DFT results

Within r2SCAN+rVV10+SOC, GaB4As4Sb (I-4) is found to have an enthalpy of formation of -0.02 eV atom⁻¹.

Within r2SCAN, Zr6NiGa2 (P-62m) (at 6 GPa) (remark: without LO-TO splitting) is found to have a highest phonon wavenumber at q = 0 (without LO–TO splitting) of 237 1/cm.

Within optB86b-vdW, W2Cu3Zn (P4/mmm) (on the lattice of W2Ir3Zn) is found to have a N(E) within ~0.2 eV of EF of 0.441 states/eV per atom.

Within HISS, orthorhombic LaCoO3 (#74) (remark: doubtful) is found to have a calculated electronic band gap of 3.67 eV. Measurements on LaCoO3 (perovskite, R-3c) find a band gap of 0.8 eV (approximate value).

tetragonal HgZnSn2Bi4 (#82) was studied in LDA, where its N(E) within ~0.2 eV of EF equals 0.106 states/eV per atom, its G_VRH equals 15.86 GPa, its isotropic Young's modulus in the Voigt–Reuss–Hill (VRH) scheme equals 42.30 GPa, its single-crystal elastic constant C11 equals 55.79 GPa, its single-crystal elastic constant C12 equals 35.85 GPa and its single-crystal elastic constant C13 equals 35.13 GPa.

hexagonal MoN2 (#194) (under 5 GPa pressure) was studied in PBEsol, where its calculated minimum vertical band gap equals 1.346 eV.

BaSr2Mg2O5 (C2/m) was studied in HSE06, where its calculated electronic band gap equals 4.62 eV.

Within PBEsol, monoclinic K2SCl6 (#12) is found to have an enthalpy of formation of -1.09 eV atom⁻¹.